First-principles data

According to r2SCAN+rVV10, zinc blende Al0.75Sc0.25N with compensating cation and N vacancies on 4.17% and 4.17% of their respective sites (unstressed, disorder represented by a single Al34Sc12N46 quasirandom cell) (remark: the same calculation in HSE06 missed its lab check) has a calculated band gap (counting any defect levels) of 1.23 eV.
According to LAK, Si on Hf's site in a stack of amorphous HfO2 and amorphous SiO2 between TiN(001) electrodes with 1.7 more O per nm² (3.4 Å from the electrode's outer plane at interface 1 (with the amorphous HfO2), in the amorphous HfO2, at a site bonded to 1 N + 6 O, 8.6×10¹³ per cm²) (remark: one site in one model; not checked against measurements) has a formation energy at the electrode's Fermi level (against Si and hcp Hf) of 3.19 eV.
According to rev-vdW-DF2, SiH4 adsorbed on CoSi(100) exposing both Co and Si atoms (remark: this method missed its lab check on binding energies) has a harmonic free energy of adsorption at 10 Pa (200 °C) of 0.06 eV, a harmonic free energy of adsorption at 10 Pa (300 °C) of 0.29 eV and a harmonic free energy of adsorption at 10 Pa (400 °C) of 0.52 eV.
At the PBE0-D3(BJ)/SMD//B3LYP-D4 level, H3O⁺-mediated Si–N hydrolysis in the SiN_x cluster model Si(NHSiH3)2(NH2)-NH2 in aqueous acid (3 added explicit waters, c(etchant) = 1 mol/L, along the associative path) (remark: this method missed its lab check; the change with temperature is unreliable; the vibrations don't confirm a saddle; ωB97M-V's Si-N barriers are far below those from measured etch rates) shows a log10 of the Eyring rate per bond in s⁻¹ (80 °C, 1 mol/L of etchant) of 8.2 and a log10 of the Eyring rate per bond in s⁻¹ (160 °C, 1 mol/L of etchant) of 8.9.
According to HSE06-D3(BJ)//r2SCAN+rVV10, the etch step *InF4 + *O + HF(g) + HF(g) → *InF4-F + *O-H + HF(g) (HF splitting its H-F bond over InF4 and O, with a second HF as the proton's relay) on fluorinated bixbyite In2O3(111), with 10.1 F per nm² (1.78 nm² cell) (remark: not checked against measurements; a barrierless path may exist; a higher saddle may lie on the way; the saddle covers only a later part of the step; the saddle covers only part of the step; the saddle may be that of another motion; the surface has many forms, and lower ones may exist) has a reverse barrier (from the adsorbed products) of 0.25 eV.
According to rev-vdW-DF2, the reaction CH3C* → CH3* + C* on Si-terminated PtSi(011) (axes b < a < c) has a C-C distance in the transition state (breaking bond) of 2.04 Å, a magnitude of the transition state's imaginary frequency (rigid slab) of 518 cm-1, a net Bader charge on the adsorbate in the transition state of -1.53 e and a zero-point correction to the forward barrier of -0.11 eV.
According to rev-vdW-DF2, splitting of chemisorbed CH3C(CH)NH into adsorbed CH3C(CH)N and a hydrogen adatom on Si-terminated CoSi2(111) has a N-H distance in the transition state (breaking bond) of 1.42 Å, a magnitude of the transition state's imaginary frequency (rigid slab) of 1186 cm-1, a net Bader charge on the adsorbate in the transition state of -1.54 e and a zero-point correction to the forward barrier of -0.18 eV.
According to HSE06 hybrid DFT, amorphous InGaZnO4 with an O vacancy (sample #6 (168 atoms), Fermi level at the CBM, relative to ½O2) (remark: a learned potential made the glass; not checked against measurements) has a lowest formation energy plus long-range migration barrier (charge +2) of 3.63 eV.